Relaxed structures from a DFT study of a 4-layer stack of GaS in AbbA BccB AbbA BaaB stacking; sites lettered from the bottom, anions in capitals

They can include metastable forms, forms that only their symmetry keeps from distorting, and reference structures, such as a clean host or a free molecule. Many lattices were held, and may come from another functional.

A free-standing sheet (8 Ga and 8 S atoms), relaxed in r2SCAN+rVV10:
16
Lattice="3.0972 -1.7882 0 3.0972 1.7882 0 0 0 42" pbc="T T F"
S 0 0 7.047
Ga 2.065 0 8.123
Ga 2.065 0 10.561
S 0 0 11.636
S 2.065 0 14.818
Ga 4.13 0 15.893
Ga 4.13 0 18.331
S 2.065 0 19.406
S 0 0 22.582
Ga 2.065 0 23.657
Ga 2.065 0 26.094
S 0 0 27.169
S 2.065 0 30.376
Ga 0 0 31.452
Ga 0 0 33.889
S 2.065 0 34.966

A free-standing sheet (8 Ga and 8 S atoms), relaxed in rev-vdW-DF2:
16
Lattice="3.1181 -1.8002 0 3.1181 1.8002 0 0 0 43" pbc="T T F"
S 0 0 7.52
Ga 2.079 0 8.614
Ga 2.079 0 11.067
S 0 0 12.161
S 2.079 0 15.29
Ga 4.157 0 16.383
Ga 4.157 0 18.837
S 2.079 0 19.93
S 0 0 23.053
Ga 2.079 0 24.147
Ga 2.079 0 26.6
S 0 0 27.694
S 2.079 0 30.855
Ga 0 0 31.949
Ga 0 0 34.403
S 2.079 0 35.496

A free-standing sheet (8 Ga and 8 S atoms), relaxed in optB86b-vdW:
16
Lattice="3.1107 -1.796 0 3.1107 1.796 0 0 0 43" pbc="T T F"
S 0 0 7.521
Ga 2.074 0 8.617
Ga 2.074 0 11.066
S 0 0 12.163
S 2.074 0 15.291
Ga 4.148 0 16.387
Ga 4.148 0 18.836
S 2.074 0 19.932
S 0 0 23.053
Ga 2.074 0 24.149
Ga 2.074 0 26.598
S 0 0 27.694
S 2.074 0 30.853
Ga 0 0 31.949
Ga 0 0 34.398
S 2.074 0 35.494

A free-standing sheet (8 Ga and 8 S atoms), relaxed in LDA:
16
Lattice="3.059 -1.7661 0 3.059 1.7661 0 0 0 42" pbc="T T F"
S 0 0 7.318
Ga 2.039 0 8.4
Ga 2.039 0 10.81
S 0 0 11.893
S 2.039 0 14.906
Ga 4.079 0 15.989
Ga 4.079 0 18.4
S 2.039 0 19.483
S 0 0 22.494
Ga 2.039 0 23.577
Ga 2.039 0 25.988
S 0 0 27.071
S 2.039 0 30.129
Ga 0 0 31.213
Ga 0 0 33.623
S 2.039 0 34.705
